Calculated properties

At the PBE level, the (110) surface of YInN2 (P4/mmm) (4.8 Å film) (remark: doubtful: it includes the strain energy of another functional's geometry) shows a surface energy of 0.71 J/m².
At the PBE+D3(BJ) level, a (11-20)-oriented trigonal ordered Mg$_{0.5}$Zn$_{0.5}$Se surface (No. 156) (thickness t = 6.2 Å) shows an electron affinity of 3.54 eV.
According to PBE+D3, the Mg$_{Li}$ defect in rhombohedral LiAlPI (No. 160) (1 out of 7) has a density of states within about 0.4 eV of the Fermi level of 0.174 states/eV per atom.
According to TPSS, CsCl-type MnV has a density of states within about 0.4 eV of the Fermi level of 0.462 states/eV per atom.
According to r2SCAN, the Cd$_{Au}$ defect in cubic RbAu (No. 221) (1 out of 16) (remark: doubtful) has a net spin moment of the cell of 0.249 μB and a largest spin moment on one atom of 0.031 μB.
According to PBE+D3(BJ), hexagonal PtSTe (No. 186) has a density of states within about 0.2 eV of the Fermi level of 0.519 states/eV per atom.
According to MACE-MPA-0+D3(BJ) (machine-learned potential), the neutral In$_{Ga}$ defect (next to 3 As and 1 Sb) in triclinic In$_3$Ga$_3$As$_4$Sb$_2$ (No. 1) (24-atom supercell, elemental reference states) has a defect formation energy of 0.15 eV.
According to PBE, a (11-20)-oriented rhombohedral Bi surface (No. 166) (thickness t = 6.9 Å) has a surface energy of 0.37 J/m². In the lab, Bi (phase not stated) shows a mean surface energy of 0.5 J/m² (513 K).
At the PBE level, the (010) surface of In2SnSiO7 (Cm) (13.3 Å film) shows an electron affinity of 4.83 eV.
According to PBE, Au substituting for Mn (site 2 of 2) in olivine-type Mn2SiS4 (Pnma) (1 in 8) has a net spin moment of the cell of 34 μB and a largest spin moment on one atom of 4.204 μB.
At the PBE+D3(BJ) level, rhombohedral LaAsI$_6$ (No. 146) shows a calculated band gap of 2.45 eV.
According to PBEsol, a (0001)-cut slab of Mn$_3$Ir (~8 Å thick) has a work function of 5.11 eV.
At the PET-OMat-S (machine-learned potential) level, the Sn$_{Ga}$ defect (site 2 of 4) in monoclinic Ca$_3$Ga$_8$ (No. 12) (1 out of 24) shows a substitution energy of 0.16 eV.
At the PBE level, rhombohedral WCo$_2$Ni$_2$Si$_7$ (No. 160) shows a density of states within about 0.4 eV of the Fermi level of 0.328 states/eV per atom.
According to r2SCAN, the As$_{S}$ defect in rhombohedral KYS$_2$ (No. 166) (dopant: As, 12.5%) has a net spin moment of the cell of 0.999 μB and a largest spin moment on one atom of 0.323 μB.
At the PBEsol level, orthorhombic ordered In$_{0.4}$Al$_{0.6}$Sb (No. 44) shows an energy of formation of -0.09 eV per atom.